Computed values

alpha-Al₂O₃ (R3̄c, no. 167), complex formed by the H interstitial and Ga substituting for Al, charge 0, spin 1/2, about C3 symmetry, nucleus: H with 1 Ga at 1.86 Å, 1 Al at 1.96 Å and 6 O at 2.02 to 2.07 Å, part of the defect and with the most spin by r2SCAN on HSE06 geometries (remark: this charge is never the stable one) -> isotropic hyperfine constant a of the ¹H nucleus 1403 MHz, ¹H anisotropic hyperfine constant b (A∥ = a + 2b) 8.20 MHz, local spin population from Voronoi analysis 0.632 electrons
CF₂ adsorbed on the clean adatom–rest-atom reconstructed Ge(111)-(2×2) surface, undissociated, 0.60 molecules/nm² by r2SCAN+rVV10 (remark: at best metastable, as a reacted form is lower in r2SCAN+rVV10; a bond of the surface opens) -> shortest C(adsorbate)-Ge(surface) bond length 2.04 Å, largest change in C-F bond length on adsorption 0.075 Å
single Ni adatom on fully H-passivated 4H-SiC(0001), one H on every outermost Si atom by rev-vdW-DF2 (remark: the same calculation in r2SCAN+rVV10 missed its lab check on metal adatoms; the program warned about an electronic state) -> adsorption energy relative to the free atom (negative = bound) -3.033 eV
the reaction SiBr2* → SiBr* + Br* on Si-terminated ZrSi2(021) (axes c < a < b) by r2SCAN+rVV10//rev-vdW-DF2 (remark: the same calculation in rev-vdW-DF2 missed its lab check) -> reaction barrier measured from the adsorbed reactant 0.26 eV, transition-state energy relative to the gas-phase reactant -2.51 eV
a-In-Ga-O (cation ratio In:Ga = 3:1), O atom (bonded to 3 In; 2.67 Å from the defect) at interstitial H (charge +1; as a hydroxyl; nearest metals In at 2.6 Å, Ga at 2.6 Å, Ga at 2.7 Å, In at 2.9 Å and In at 2.9 Å) by DFT-r2SCAN (remark: not checked against measurements; a learned potential made the glass; without the cell's charged background, about 0.2 eV higher per unit of positive charge; with the core hole its sign may differ) -> initial-state chemical shift of the O 1s binding energy from its mean in the defect-free film -0.40 eV, initial-state O 1s core-level binding energy shift relative to the same atom in the defect-free structure 0.09 eV
amorphous In-Ga oxide (In:Ga = 1:2), Ga atom (with a share of the trapped electrons; neighbours O at 1.91, 1.98, 2.08 and 2.10 Å; nearest metal In at 2.75 Å; 1.63 Å from the defect) at an O vacancy holding one H (charge -1; as H on metal; the missing O was bonded to 1 In and 2 Ga; nearest metals Ga at 1.6 Å, In at 1.7 Å, Ga at 2.1 Å, Ga at 3.2 Å and Ga at 3.8 Å) by HSE06 on r2SCAN geometries (remark: such values missed their lab check; a learned potential made the glass; metals trap two of the electrons, and in HSE06 such forms are almost never as stable as charge +1; the sign means little, as η is near 1) -> ⁷¹Ga NMR quadrupolar coupling parameter C_Q -13.2 MHz, ηQ 0.92
Ru(0001), with a full layer of H in fcc hollows, C atom (bonded to 2 H, C and Si) of intact adsorbed (3-aminopropyl)triethoxysilane, coverage 0.63 per nm² by r2SCAN on r2SCAN+rVV10 geometries (remark: at best metastable, as a reacted form is lower; the hole is probably overscreened in this small cell) -> final-state Bader charge of C, including the core-hole charge -1.36 e, Bader electrons gained by the adsorbate upon core-hole creation (overestimates the charge transfer) 0.24
(101̄0) face of GaN, capped with one F per top-layer Ga and one H per top-layer N, after adsorbing 4.1 HF per nm², surface area of 0.99 nm² per cell by RPBE//r2SCAN+rVV10 (remark: a rebuilt layer, which a real surface needn't reach) -> change in vacuum level on surface modification, aligned to the potential in the slab interior 0.15 eV
wurtzite AlN, complex formed by an Al vacancy and Sc substituting for Al, total spin moment of 2 μB in the -1 charge state and 1 μB in the -2 charge state by HISS (remark: from an extrapolated curve; such barriers missed their lab check, and real ones can be far lower) -> classical activation energy for electron capture at charge -1, from the CC diagram 2.11 eV, classical hole-capture energy barrier from the crossing of the configuration-coordinate curves, initial charge -2 1.28 eV
a-In–Ga–Zn–O with cation ratio In:Ga:Zn = 1:4:1, Ga atom (bonded to 6 O; 3.79 Å from the defect) at an O vacancy (charge +2; the missing O was bonded to 3 In and 1 Ga; nearest metals In at 2.4 Å, In at 2.5 Å, In at 2.5 Å, Ga at 2.5 Å and Ga at 3.2 Å) by HSE06 on r2SCAN geometries (remark: such values missed their lab check; a learned potential made the glass; includes a lasting rearrangement of the glass) -> ⁷¹Ga NMR quadrupolar coupling parameter C_Q -6.7 MHz
Au (Fm3̄m, no. 225), Si diffusing by the vacancy mechanism, on the Au sublattice, in a pair with one Au vacancy by optB86b-vdW on r2SCAN geometries (remark: not checked against measurements; too small to resolve in some methods) -> migration energy for three-dimensional diffusion 0.00 eV
Ni at the Σ7 (321)[-111] symmetric tilt grain boundary in fcc Rh, substituting for Rh 2.4 Å from the boundary plane, one solute atom per 0.81 nm² by DFT-r2SCAN (remark: this method missed its lab check) -> ΔE_seg (bulk Rh substitutional reference, negative = exothermic segregation) -0.07 eV
the reaction Co(EtCp)2* → Co(cyclo[C(CHCH3)CHCHCHCH])(EtCp)* + H* on Si-terminated CoSi2(111) precovered with 4.0 CH3 per nm², 1.49 nm² cell by optB88-vdW//rev-vdW-DF2 (remark: the same calculation in rev-vdW-DF2 missed its lab check on clean surfaces' barriers; includes a transfer of charge that depends on the cell, and is probably overstated) -> reaction barrier measured from the adsorbed reactant 1.19 eV
vacant Ge site near the interface between a SiO₂ layer and the underlying Si₀.₅Ge₀.₅(001) held at the in-plane lattice constant of Si, 4.9 Å into Si₀.₅Ge₀.₅ from interface 1, 2 Ge/2 Si-bonded site, EF at VBM(Si₀.₅Ge₀.₅), Ge reservoir by HISS (remark: one site in one model; not checked against measurements) -> defect formation energy in charge state +1 4.17 eV, defect formation energy in charge state 0 4.10 eV, defect formation energy in charge state -1 4.34 eV
Ca-Hf codoped zincblende Al₀.₆₇Sc₀.₃₃N with 4.17% and 4.17% of the cations replaced, respectively, relaxed lattice parameters and positions (zero stress), one Al₂₈Sc₁₆Hf₂Ca₂N₄₈ SQS, no configurational averaging by r2SCAN+rVV10 (remark: not checked against measurements) -> unit-cell edge length a 4.588 Å
monoclinic HfO₂, complex formed by a Hf vacancy and W substituting for Hf, charge -1, spin 1/2, about C1 symmetry, nucleus: O with 3 Hf at 2.05 to 2.15 Å, 2.57 Å from the atom with the most spin by r2SCAN on HSE06 geometries (remark: this charge is never the stable one; in a test radical the isotropic part was over 25% off the all-electron value) -> ¹⁷O hyperfine coupling (Axx + Ayy + Azz)/3 -17.6 MHz, A_dip(¹⁷O) (A∥ = A_iso + 2A_dip) -13.8 MHz
MgO (Fm-3m), Li on Mg's site next to Ti on Mg's site, charge 0, spin 1/2, about Cs symmetry, nucleus: O with 1 Ti at 1.97 Å, 4 Mg at 2.08 to 2.18 Å and 1 Li at 2.24 Å, 1.97 Å from the atom with the most spin by DD-PBE0 on HSE06 geometries -> ¹⁷O hyperfine coupling (Axx + Ayy + Azz)/3 3.28 MHz, A_dip(¹⁷O) (A∥ = A_iso + 2A_dip) -0.41 MHz, ¹⁷O nuclear quadrupole coupling e²Qq/h 0.61 MHz, local spin population from Voronoi analysis -0.008 electrons
PtAl2 (Fm-3m), F migration by the interstitial mechanism by RPBE + harmonic transition-state theory on rescaled r2SCAN geometries and vibrations (remark: not checked against measurements; the lowest interstitial has a host atom off its site, which may take a high barrier to reach; in the undisturbed crystal it would dissolve less, bind to vacancies more strongly and perhaps move faster; an unconverged hop may be higher; reaching this path from the most stable site may cost more) -> log₁₀ D (D in m²/s) at 100 °C -16.0, log₁₀ D (D in m²/s) at 400 °C -12.2, log₁₀ D (D in m²/s) at 800 °C -10.4, diffusion Ea (local Arrhenius slope, 400 °C) 0.64 eV
the gas-phase abstraction ScBr3 + GeH3 → ScBr2 + GeH3Br by ωB97M-V//ωB97X-D3(BJ) (remark: this method missed its lab check on activation energies; the saddle lies below the separated products; a lower saddle may exist) -> enthalpy barrier at 298 K with respect to the free reactants on the doublet potential energy surface -10.1 kJ/mol
amorphous Ta₂O₅ surface at a coverage of 4.7 OH per nm², C atom (bonded to 3 H and N; one of 2 alike) of intact adsorbed SiMe3(NMe2), at a coverage of 0.79/nm² by r2SCAN ΔSCF on r2SCAN+rVV10 geometries (remark: not checked against measurements; one small patch, and a learned potential made the glass; the surface is metastable, as it has a lower form; at best metastable, as a reacted form is lower) -> C 1s core-level shift relative to C bonded to 3 H and one N in gas-phase SiMe3(NMe2) -1.37 eV, initial-state component of the C 1s chemical shift with respect to C with one N and 3 H neighbours in N,N-dimethyltrimethylsilylamine vapour 0.09 eV, relaxation contribution to the C 1s XPS chemical shift (referenced to C with 3 H and one N as bonded neighbors in TMSDMA vapor) -1.46 eV
alpha-quartz SiO₂ (P3₂21, no. 154), complex formed by an O vacancy and Al substituting for Si, spin-polarized, total moment 0 μB at charge state +1 and 1 μB at charge state 0, not the lowest-energy structure but a metastable one at charge state 0 by DFT-HSE06 (remark: one charge is never the lowest (negative U); one vibration describes it poorly; such values missed their lab check) -> Huang–Rhys factor in charge state +1, starting from the geometry of charge state 0 58, effective phonon energy ħΩ in charge state +1, along the +1/0 configuration coordinate 26 meV, effective phonon energy ħΩ in charge state 0, along the +1/0 configuration coordinate 37 meV, full width at half maximum of the emission band at 0 K for hole capture at charge 0 0.67 eV
Si-O scission of Si(CH₂CH₂CF₃)(OH)₂-OSiH₃ by H2O aided by H₃PO₄ in water, modelling a low-k film or a silane-derived monolayer, 1 M etchant, 3 more waters treated explicitly, associative channel by ωB97M-V/SMD//B3LYP-D4 (remark: this method missed its lab check; the change with temperature is unreliable) -> Gibbs free energy barrier at 80 °C (largest rise from the reactants or any preceding minimum) 113.2 kJ/mol, log10 k (Eyring, per bond, k in s⁻¹, 80 °C, 1 M etchant) -3.9, Gibbs free energy barrier at 160 °C (largest rise from the reactants or any preceding minimum) 134.0 kJ/mol, log10 k (Eyring, per bond, k in s⁻¹, 160 °C, 1 M etchant) -3.2
H interstitial in amorphous In-Ga-Zn-O (In:Ga:Zn = 1:1:4), 156-atom supercell, sample 4, EF at the CBM, referenced to ½H₂ by HISS (remark: a learned potential made the glass; the activation energy is too high, to judge by measurements) -> combined formation (lowest) and long-range migration energy, E_f + Eb, in the +1 charge state 0.54 eV
amorphous InGaZnO4 with 6.9 OH per nm², O atom (in C6H15O3Ti; bonded to C and Ti, and to Ga of the surface) of the adsorbed product of the step O-Ti(OiPr)3* + H2O → O-Ti(OH)(OiPr)2* + iPrOH (earlier: Ti(OiPr)4 binds at O-H and loses OiPr as iPrOH), coverage 0.86 per nm² by r2SCAN ΔSCF on r2SCAN+rVV10 geometries (remark: not checked against measurements; one small patch, and a learned potential made the glass; the surface is metastable, as it has a lower form; the product may have lower forms) -> core-level O 1s binding-energy shift relative to O bonded to C and Ti in gaseous Ti(OiPr)4 0.20 eV, initial-state part of the O 1s shift (relative to O bonded to C and Ti in gaseous Ti(OiPr)4) 0.95 eV, final-state (screening) part of the O 1s shift (relative to O bonded to C and Ti in gaseous Ti(OiPr)4) -0.75 eV